Simulation summary

* adjacent C_B + H_ads pair in freestanding 1L h-BN: hybrid DFT (HSE06) (remark: not checked against measurements) formation energy when neutral (from graphite, H2 gas and α-B) 3.12 eV
* wurtzite AlN with Li on 4.17% of the cation sites and V on 4.17% of the cation sites, stress-free, one quasi-random Al44Li2V2N48 cell: r2SCAN+rVV10 mean in-plane Born effective charge of Al (plane normal to c) 2.58 e, Z*_33(Al), mean, with axis 3 along c 2.74 e, mean in-plane Born effective charge of Li (plane normal to c) 0.91 e, Z*_33(Li), mean, with axis 3 along c 1.03 e, mean in-plane Born effective charge of V (plane normal to c) 2.96 e, Z*_33(V), mean, with axis 3 along c 3.63 e
* the reaction TiCl4* + H* → TiCl3* + HCl* on Si-terminated C54-TiSi2(111): optB88-vdW//rev-vdW-DF2 (remark: this method puts whole depositions too far uphill) ΔE_rxn (species adsorbed separately) 0.95 eV
* non-crystalline InGaZnO4, Zn atom (neighbours O at 1.94, 2.00, 2.03 and 2.09 Å; H at 1.72 Å; nearest metal Zn at 2.85 Å; 1.72 Å from the defect) at interstitial H (charge 0; as H on metal; nearest metals Zn at 1.7 Å, In at 2.1 Å, In at 2.7 Å, In at 3.1 Å and Ga at 3.3 Å): LAK on r2SCAN geometries (remark: a learned potential made the glass; the structure isn't a minimum in HSE06; this form is never the stable one in HSE06) N_s↑ − N_s↓ in the atom's PAW sphere -0.008 electrons, spin-up minus spin-down p occupancy of the atom's PAW sphere -0.005 electrons, d-projected spin population within the atomic PAW sphere 0.080 electrons
* a-InZnO (In:Zn = 1:5), interstitial H (charge -1; with two electrons trapped on metals): DFT (r2SCAN) (remark: not checked against measurements; a learned potential made the glass; without the cell's charged background, about 0.2 eV higher per unit of positive charge; with the core hole its sign may differ; most sites may ionize in a larger cell; some sites include a lasting rearrangement of the glass; most sites are probably less stable than at charge +1) initial-state O 1s core-level shift (CLS) in binding energy versus the same atoms in the pristine host, averaged first over non-OH O within a 4 Å radius of the defect and then over 8 defect sites -0.06 eV, ΔBE(O 1s) (initial state, with defect minus without for the same atoms, mean over non-OH O at r ≤ 4 Å from the defect, min over 8 sites) -0.16 eV, maximum over 8 defect sites of the mean initial-state O 1s core-level binding-energy shift of non-hydroxyl O atoms within 4 Å of the defect, relative to the same atoms without the defect 0.04 eV
* amorphous SiO2, reaction Si-O + H2O → Si-OH + H-O of one molecule with one Si-O bond, at one 1.63 Å bond picked as typical, with the attacked Si bonded to 4 O, and the leaving O to 2 Si at an angle of 126° to the bond, in the product: r2SCAN+rVV10 (remark: a learned potential made the glass) q_Bader(attacked Si) 3.26 e, leaving O Bader charge -1.49 e, QTAIM charge of the molecule's O atom -1.47 e, Bader charge on the transferred H atom 0.68 e
* gaseous MoF2, name: molybdenum difluoride: ωB97M-V without VV10//ωB97X-D3(BJ) permanent dipole moment 2.16 D
* the reaction C6H6* + O* → cyclo[CCHCHCHCHCH]* + OH* on Ru(10-15): r2SCAN+rVV10//rev-vdW-DF2 (remark: not checked against measurements) ΔE_rxn (species adsorbed separately) 0.04 eV
* single Pt-for-Ta substitution 1.2 Å under the terminating Si plane of TaSi2(10-12): RPBE on rescaled rev-vdW-DF2 geometries (remark: the same calculation in rev-vdW-DF2 missed its lab check on pure metals) substitutional energy of Pt at the Ta site (μ_Pt and μ_Ta from the pure solids) 0.16 eV, E_segr from a like site at 4.2 Å depth to this site (negative if exothermic) -1.44 eV
* LiTl (space group Pm-3m, cubic), r2SCAN-relaxed structure: LAK ⟨v_F⟩ 14.2 ×10⁵ m/s
* gaseous MnCl3, name: manganese trichloride: r2SCAN-D4//ωB97X-D3(BJ) (remark: not checked against measurements) vertical ionization energy 10.35 eV, AIE (cation rearranges) 10.91 eV, vertical electron affinity (VEA) 3.44 eV, adiabatic electron affinity 4.05 eV, vertical detachment energy (VDE) of the anion 4.63 eV
* MoF6 adsorbed on hydroxylated bixbyite Y2O3(111), with 3.1 bridging OH per nm², coverage 0.52 per nm², intact: r2SCAN+rVV10 (remark: a bond of the surface opens) slab deformation energy 5.78 eV, adsorbate deformation energy 4.92 eV, interaction energy of the deformed adsorbate and surface -14.69 eV, nonlocal dispersion component of E_ads -0.38 eV